First-principles data

[LC-ωPBE-D3(BJ)/SMD//B3LYP-D4] oxidation of the Al–P bond in the AlP cluster model Al(OH)2(H2O)-PH2 by Br2 in aqueous solution, 3 additional explicit water molecules, 1 M etchant, stepwise oxidation (remark: this method missed its lab check; includes the metal's uptake of water; the metal may hold too few waters): Gibbs free energy of the reactant complex relative to the separated reactants at 25 °C = 1.7 kJ/mol, Gibbs energy of the intermediate relative to the separated reactants (with the bond whole and no new group other than water on the metal after the oxidant has split, 25 °C) = -205.6 kJ/mol, product-complex free energy at 25 °C, referenced to the free reactants = -354.0 kJ/mol
[LDA on r2SCAN+rVV10 geometries] freestanding HfO2 membrane with (101) faces and 6 cation layers, derived from the polar oIII polymorph (Pca2_1), polar axis ∥ c, H2O adsorbed on both sides (3 per side per 36 Å² cell), the positive side losing 1 H⁺ per cell to the negative side (remark: not checked against measurements; the bare film is only metastable): ΔE per cell for H2O uptake by the bare film (ΔE < 0 is favorable) = -12.082 eV
[RPBE//rev-vdW-DF2] the reaction CH3OH* + O* → CH3O* + OH* on Mo(110) precovered with 6.2 O per nm², 1.12 nm² cell: activation barrier with respect to the separately adsorbed reactants = 0.44 eV, activation barrier for the back reaction starting from separately adsorbed products = 0.75 eV, difference in gas-referenced transition-state energy between the covered and clean surfaces (covered − clean) = 0.51 eV
[PBEsol on HSE06 geometries] α-quartz SiO2, Ge_Si–Mg_Si complex, charge -1, spin 1/2, about C1 symmetry, nucleus: O with 1 Si at 1.61 Å and 1 Ge at 1.74 Å, 2.86 Å from the atom with the most spin (remark: HSE06, which gave the structure, may spread the hole too far): isotropic ¹⁷O hyperfine constant A_iso = 0.21 MHz, anisotropic part b of the ¹⁷O hyperfine interaction (A∥ = a_iso + 2b) = -4.93 MHz, ¹⁷O CQ = -6.37 MHz, spin density integrated over the atom's Voronoi cell = 0.028 electrons
[optB88-vdW//rev-vdW-DF2] reaction Ti(CH3)Cl3* + SiCl3* → Ti(CH3)Cl2* + SiCl4* on Si-terminated C49-TiSi2(021) (axes a < c < b) (remark: this method puts whole depositions too far uphill; an adsorbed state has a lower form, perhaps behind a barrier; the surface itself rearranges): ΔE_rxn (species adsorbed separately) = -0.13 eV
[optB88-vdW//rev-vdW-DF2] bond-breaking step CH3OH* → CH2OH* + hydrogen adatom on iridium (111) with a preadsorbed PF3 density of 2.9 nm⁻², lateral cell area: 1.03 nm² (remark: not checked against measurements): ΔE_rxn (species adsorbed separately) = -0.14 eV
[r2SCAN ΔSCF] amorphous GaZnO_x (Ga/Zn = 1/2), Ga atom (with a share of the trapped electrons; neighbours O at 1.92, 1.92 and 1.98 Å; nearest metal Zn at 2.62 Å; 3.78 Å from the defect) at an O vacancy holding one H (charge -1; as H on metal; the missing O was bonded to 4 Zn; nearest metals Zn at 1.7 Å, Zn at 2.0 Å, Zn at 2.3 Å, Zn at 2.7 Å and Zn at 3.3 Å) (remark: not checked against measurements; a learned potential made the glass; it may ionize in a larger cell; metals trap two of the electrons, and in HSE06 such forms are almost never as stable as charge +1; includes a lasting rearrangement of the glass; without the cell's charged background, about 0.2 eV higher per unit of positive charge): Ga 2p chemical shift in binding energy, referenced to the average of all Ga sites in the defect-free film = -1.09 eV
[HISS] wurtzite AlN (P63mc, no. 186), C_N–V_Al complex, μ_tot(q = 0) = 0 μB, μ_tot(q = -1) = 1 μB, q = 0 in a metastable atomic configuration (remark: one charge is never the lowest (negative U); the same atoms are lower as another defect; a lower electronic state was found; such values missed their lab check): E_rel (q = 0, from the q = -1 geometry) = 0.48 eV, Huang–Rhys factor in charge state 0, starting from the geometry of charge state -1 = 8.0, effective mode energy in charge state 0, one-dimensional 0/-1 configuration coordinate = 45 meV, E_rel (q = -1, from the q = 0 geometry) = 0.66 eV, Huang–Rhys factor in charge state -1, starting from the geometry of charge state 0 = 9.4, effective mode energy in charge state -1, one-dimensional 0/-1 configuration coordinate = 61 meV
[r2SCAN meta-GGA] polar orthorhombic HfO2 (space group 29) with cation-site Ho at 18.8% and compensating O vacancies on 4.69% of the O sublattice, 0 GPa, Hf26Ho6O61 quasirandom supercell, single configuration (remark: not checked against measurements; the polar phase is strongly distorted): cell length a = 5.225 Å, b-axis lattice parameter = 5.108 Å, cell length c = 5.133 Å
[harmonic transition-state theory on r2SCAN+rVV10//rev-vdW-DF2] Si2Cl6(ads) → SiCl2SiCl3(ads) + Cl(ads) on Mo3Si(110) (Si termination, F precoverage 14.8 nm⁻²), lateral cell area: 1.35 nm² (remark: the same calculation in rev-vdW-DF2 missed its lab check on clean surfaces' barriers; the layer has a lower arrangement that the search missed; the surface itself rearranges; counts from the reactant's rearranged layer; the top may be too high, as its layer is in a higher form than the reactant's; may include a further rebuilding of the surface; a lower path may have been missed; may be too fast, as any rise to the separated fragments isn't counted): base-10 logarithm of the reaction probability per incident gas molecule at 300 °C, if not blocked by the layer = -21.9
[BEEF-vdW on rev-vdW-DF2 geometries] bare Al(111), ordered monolayer of the sulfonic acid C18H38O3S (R-SO3H → RSO3* + ½ H2, R = octadecyl), 4.84 molecules per nm², 1 per cell (remark: not checked against measurements; a thicker slab binds a little more weakly): reaction energy per molecule relative to the uncoated surface and gas-phase molecules (negative = favorable) = -2.75 eV
[rev-vdW-DF2] HCHO adsorbed on CH2CHCH2-precovered Ru(0001) with 2.9 CH2CHCH2 per nm², lateral cell area: 1.02 nm²: net QTAIM charge on the adsorbate = -0.67 e, adsorption-induced work function change = 0.05 eV, wavenumber of the stiffest harmonic adsorbate mode = 2854 cm⁻¹
[RPBE//r2SCAN+rVV10] I-covered InP(110) at a coverage of 2.7 I atoms/nm², starting from the clean surface, reaction I(g) → I(surface), A = 1.47 nm² per surface cell (remark: r2SCAN+rVV10 missed its lab check on metals; a rebuilt layer, which a real surface needn't reach): mean ΔE_rxn from zero up to this coverage = -1.92 eV
[DD-PBE0 on HSE06 geometries] alpha-Al2O3 (R-3c, no. 167), Ga_Al–Si_Al complex, charge 0, spin 1/2, about C3 symmetry, nucleus: O with 1 Si at 1.81 Å and 2 Al at 1.83 to 1.88 Å, 2.36 Å from the atom with the most spin, mean of 3 alike (remark: this charge is never the stable one): isotropic ¹⁷O hyperfine constant A_iso = -45.7 MHz, anisotropic part b of the ¹⁷O hyperfine interaction (A∥ = a_iso + 2b) = -5.13 MHz, ¹⁷O CQ = 3.78 MHz, spin density integrated over the atom's Voronoi cell = 0.038 electrons
[r2SCAN-D4//ωB97X-D3(BJ) (ωB97X-V for some structures)] vapor-phase conversion of Ru(C6H6) into RuH(C6H6)(CH3) via CH4 oxidative addition (remark: the same calculation in ωB97M-V missed its lab check on activation energies; spin-contaminated; a lower saddle may exist; a far lower saddle may exist): H(TS) − ΣH(isolated starting reactants) at 298 K for step 1 of 2 on the singlet path = -0.9 kJ/mol
[PBEsol on r2SCAN+rVV10 geometries] unsupported w-GaN(0001) film (P6_3mc, 10 cation layers), 2×2 slab, positive and negative faces covered with OH⁻ and H⁺, respectively, at 3 per 35 Å² each (remark: not checked against measurements; sensitive to the arrangement of H): vacuum level step across the film (positive-polarization side minus negative-polarization side) = 1.21 eV
[r2SCAN molecular dynamics] (2×1)-reconstructed silicon (100) surface with one fluorine atom bonded to each dimer atom, one impact of a neutral 25 eV Xe atom, incident along the surface normal, on a trajectory passing 1.31 Å from the Si atom 2.5 Å below the top and 0.63 Å from the Si atom 3.9 Å below the top, substrate at 0 K, depth measured down from the topmost host atom, negative above it (remark: one trajectory, not a mean): shortest projectile–atom distance in the 675.1 fs snapshot = 3.16 Å
[RPBE//rev-vdW-DF2] Mo(C6H6)2* → Mo(C6H6)* + C6H6* step on Si-terminated tetragonal-phase MoSi2(112) at a CH3 pre-coverage of 4.8 nm⁻², lateral cell area: 1.65 nm² (remark: the barrier may be too high, as the path starts above the reactants' lowest state; the layer rearranges into a higher form than its reference, and a lower one may exist; the path may rise further; only an estimate, as no saddle converged; the reactant is unbound in this method, so this means little): Ea from the adsorbed reactant = 2.33 eV
[DD-PBE0 on HSE06 geometries] cubic GaAs, Ga_As–Zn_Ga complex, charge 0, spin 1/2, about Cs symmetry, nucleus: Ga with 3 Ga at 2.40 to 2.50 Å, part of the defect and with the most spin (remark: probably depends on the cell's size; the isotropic part lacks core polarization): ⁶⁹Ga isotropic hyperfine coupling = -79.5 MHz, ⁶⁹Ga anisotropic hyperfine parameter b (A∥ = a + 2b) = 68.9 MHz
[r2SCAN meta-GGA] amorphous oxide with a metal composition of In:Ga:Zn = 1:4:1, O atom (bonded to 3 Ga and 1 Zn; 2.86 Å from the defect) at interstitial H (charge +1; as a hydroxyl; nearest metals Ga at 2.5 Å, Ga at 2.5 Å, Ga at 2.8 Å, Ga at 2.8 Å and In at 3.0 Å) (remark: such values missed their lab check; a learned potential made the glass): nuclear quadrupole coupling constant C_Q of ¹⁷O = 1.22 MHz, asymmetry parameter of the nuclear quadrupole interaction = 0.62
[r2SCAN+rVV10] monoclinic Hf0.5Zr0.5O2 (P21/c) alloyed with Mg and Nb at 6.25% and 12.5% of the metal sites, respectively, 0 GPa, Hf13Zr13Nb4Mg2O64 quasirandom supercell, single configuration: average Z*_Born(Nb) = 6.09 e, average Z*_Born(Hf) = 5.20 e, average Z*_Born(Zr) = 5.30 e, average Z*_Born(Mg) = 2.42 e, average Z*_Born(O) = -2.59 e
[r2SCAN meta-GGA] amorphous In2O3, In atom (bonded to 5 O; 3.44 Å from the defect) at interstitial H (charge -1; as a hydroxyl; nearest metals In at 2.6 Å, In at 2.7 Å, In at 2.9 Å, In at 3.2 Å and In at 3.2 Å) (remark: not checked against measurements; a learned potential made the glass; metals trap two of the electrons, and in HSE06 such forms are almost never as stable as charge +1; includes a lasting rearrangement of the glass; without the cell's charged background, about 0.2 eV higher per unit of positive charge; with the core hole its sign may differ): initial-state In 1s core-level binding energy shift relative to the In average in the defect-free film = 0.06 eV, initial-state indium 1s core-electron binding energy minus that of the same atom without the defect = 0.30 eV
[LAK on r2SCAN geometries] amorphous oxide with a metal composition of In:Ga:Zn = 2:1:3, Zn atom (bonded to 4 O; 3.92 Å from the defect) at an O vacancy holding one H (charge -1; as H on metal; the missing O was bonded to 2 In, 1 Ga and 1 Zn; nearest metals In at 2.0 Å, In at 2.2 Å, Zn at 2.5 Å, Ga at 3.0 Å and Zn at 3.1 Å) (remark: such values missed their lab check; a learned potential made the glass; metals trap two of the electrons, and in HSE06 such forms are almost never as stable as charge +1): nuclear quadrupole coupling constant C_Q of ⁶⁷Zn = -20.9 MHz
[LAK on r2SCAN geometries] amorphous InZnO_x (In/Zn = 1/2), O atom (bonded to 2 In and 2 Zn; 2.73 Å from the defect) at an O vacancy with one H 2.5 Å away (charge -1; as H on metal; the missing O was bonded to 1 In and 3 Zn; the metals nearest to the vacant site are In at 1.6 Å, Zn at 1.8 Å, Zn at 1.8 Å, Zn at 2.1 Å and In at 3.4 Å) (remark: such values missed their lab check; a learned potential made the glass; it may ionize in a larger cell; metals trap two of the electrons, and in HSE06 such forms are almost never as stable as charge +1): nuclear quadrupole coupling constant C_Q of ¹⁷O = 1.80 MHz
[r2SCAN meta-GGA] Ga interstitial in a-TiB2, relaxation started from the biggest holes in the network, averaged over sites (remark: a learned potential made the glass): Bader charge of Ga at rest = 0.22 e, atomic volume of Ga at its relaxed site from Bader analysis = 13.5 Å^3, Ga magnetic moment at the energy minimum = 0 μB, equilibrium distance between Ga and the closest atom = 2.14 Å
[r2SCAN meta-GGA] RhSi (Pnma, no. 62), added Au atom, on a Rh site, having kicked out the Rh atom: net Bader charge of gold = -0.81 e, atomic magnetic moment of gold = 0 μB, Ω_rel = 24.9 Å^3, minimum Au-Si distance = 2.38 Å, minimum Au-Rh distance = 2.60 Å
[r2SCAN meta-GGA] interfacial Si in coherently matched Ir(111)/Ru(0001), occupying the Ir lattice site 3.3 Å from the boundary plane, 0.77 nm² of interface per impurity atom, 1:1 surface cell coincidence, in-plane misorientation 0°, Ru slab strained by 0.5% and 0.5% (remark: not checked against measurements; an idealized interface, with no sites tried inside the Ru): energy of the segregated solute minus that of the solute on a substitutional site in bulk Ir = 0.02 eV
[HSE06 on r2SCAN geometries] amorphous InGaO_x (In/Ga = 1/2), O atom (bonded to 2 In and 2 Ga; 2.74 Å from the defect) at interstitial H (charge -1; as H on metal; nearest metals In at 1.8 Å, Ga at 2.3 Å, Ga at 2.5 Å, In at 3.0 Å and In at 3.1 Å) (remark: such values missed their lab check; a learned potential made the glass; usually not the lowest form at this charge): nuclear quadrupole coupling constant C_Q of ¹⁷O = 2.17 MHz
[transition-state theory on RPBE//r2SCAN+rVV10] OH/NH-terminated β-Si3N4(0001) (6.0 OH/nm², 6.0 NH/nm²), etch step (*N)SiF3 + HF(g) + H2O(g) → *NH + H2O(g) + SiF4(g) (HF breaking the last Si-N back bond, with H2O as the proton's relay; once the site has reacted with 2 HF), 1.50 nm² slab model (remark: r2SCAN+rVV10 missed its lab check on barriers; the adsorbed state has already changed a bond; the reference surface relaxed to a lower form; the surface is metastable, as it has a lower form): log10 of the rate constant in s⁻¹ for passage from the adsorbed state through the TS at 25 °C = -13.2, log10 of the rate constant in s⁻¹ for passage from the adsorbed state through the TS at 250 °C = -2.6, log10 of the rate constant in s⁻¹ for passage from the adsorbed state through the TS at 600 °C = 3.1
[binary-encounter-Bethe (BEB) theory on G0W0 levels//ωB97X-D3(BJ)] gaseous CoCp(PMe3), name: (cyclopentadienyl)(trimethylphosphine)cobalt (remark: not checked against measurements): ⟨σ_ion v⟩ for Maxwellian electrons at kT_e = 2 eV = 2e-15 m³/s, ⟨σ_ion v⟩ for Maxwellian electrons at kT_e = 3 eV = 1e-14 m³/s, ⟨σ_ion v⟩ for Maxwellian electrons at kT_e = 5 eV = 5.1e-14 m³/s, ⟨σ_ion v⟩ for Maxwellian electrons at kT_e = 10 eV = 2.3e-13 m³/s
[r2SCAN meta-GGA] CaO (Fm-3m, no. 225), tensile axis ∥ [100], all other σij = 0 (remark: past the first instability in r2SCAN): length of the most stretched Ca–O bond at 10% tensile strain = 2.635 Å, length of the most stretched Ca–O bond at 12.5% tensile strain = 2.695 Å, length of the most stretched Ca–O bond at 15% tensile strain = 2.755 Å, length of the most stretched Ca–O bond at 17.5% tensile strain = 2.815 Å, length of the most stretched Ca–O bond at 20% tensile strain = 2.875 Å, length of the most stretched Ca–O bond at 22.5% tensile strain = 2.935 Å
[collision-limit rate theory on r2SCAN-D4//ωB97X-D3(BJ)] the gas-phase ligand exchange Ti(C2H5)2F2 + Zn(C2H5)2 → Ti(C2H5)3F + Zn(C2H5)F (remark: not checked against measurements; no saddle was found, and the real rate may be far lower): log10 of an upper bound on the high-pressure-limit rate coefficient in cm³ molecule⁻¹ s⁻¹ at 100 °C = -24.7, log10 of an upper bound on the high-pressure-limit rate coefficient in cm³ molecule⁻¹ s⁻¹ at 200 °C = -21.5, log10 of an upper bound on the high-pressure-limit rate coefficient in cm³ molecule⁻¹ s⁻¹ at 300 °C = -19.3, log10 of an upper bound on the high-pressure-limit rate coefficient in cm³ molecule⁻¹ s⁻¹ at 400 °C = -17.8